Simulation summary

Compound  System  Theory  Remark  Result
Σ5 (310)[001] symmetric tilt grain boundary in diamond-cubic C  -  r²SCAN  from thin grains and few k-points, so it can be tenths of an eV off  highest occupied level relative to the bulk valence band maximum -0.38 eV; lowest empty level relative to the bulk conduction band minimum -0.42 eV
polar o-HfO2 with 6.25% of the cations replaced by Ce  (111) film, +3% biaxial strain, Hf30Ce2O64 SQS cell, single domain, axis 1 = long axis, axis 3 ∥ P (fluorite reference)  GGA-PBEsol  not checked against measurements  elastic constant C11 223 GPa; elastic constant C22 349 GPa; elastic constant C33 349 GPa; elastic constant C23 100 GPa; elastic constant C13 52 GPa; elastic constant C12 73 GPa
damiaoite (PtIn2)  -  TASK  not checked against measurements  product ρλ of resistivity and mean free path (constant mean free path) 9.56 ×10⁻¹⁶ Ω m²
reaction Ni(Cp)* → Ni(cyclo[CCHCHCHCH])* + H* on Al/Ni-terminated NiAl(110) precovered with 3.2 I per nm²  in-plane cell area 0.94 nm²  rev-vdW-DF2  this method puts whole depositions too far uphill  reaction energy (each species adsorbed separately) 0.95 eV
the L12 Al3Sc(111) / C54 TiSi2(001) junction  listed from the bottom up, matched at 3:4 surface cells, strained by up to 2.7%, close-packed rows parallel, with a the shortest axis and c the longest  RPBE  the same calculation in r2SCAN missed its lab check; an idealized interface  work of adhesion (between the lower Al3Sc and the upper TiSi2) 2.12 J/m²
InGaZnO4 (R3m) doped with hafnium to 7.7×10²⁰ atoms/cm³ (6.25% of the gallium sites)  Ga and Zn ordered into separate layers, periodic impurities in the neutral charge state, lattice vectors from r2SCAN before doping, SOC off  TASK on r2SCAN geometries  the same calculation in HSE06 missed its lab check  rise of the absorption edge (undoped host with as many electrons in rigid bands) 0.922 eV; optical effective mass (undoped host with as many electrons in rigid bands) 0.402 m_e; unscreened plasma energy (undoped host with as many electrons in rigid bands) 1.62 eV
additional K atom in organosilicate glass (SiCOH) with a 25% fraction of CH2 bridging groups  +1 charge state, average over supercells  RPA on r2SCAN's orbitals  not checked against measurements; the glass is a bond-switching model; from 1 of 3 cells  change from r2SCAN in the barrier to migrate 10 Å from its lowest site -0.02 eV
InGaZnO4 in a low-density amorphous state at 5.53 g/cm³  Ga atom (bonded to 4 O; 3.51 Å from the defect) at an O vacancy holding two H (charge +2; as one H on metal and a hydroxyl; the missing O was bonded to 1 In, 1 Ga and 1 Zn; nearest metals Zn at 1.9 Å, In at 2.1 Å, Ga at 2.7 Å, Zn at 3.4 Å and Zn at 3.4 Å)  r²SCAN  not checked against measurements; a learned potential made the glass; without the cell's charged background, about 0.2 eV higher per unit of positive charge; with the core hole its sign may differ  initial-state Ga 1s binding-energy shift (relative to its element's mean in the defect-free film) 0.34 eV; initial-state Ga 1s binding-energy shift (relative to the same atom without the defect) 0.12 eV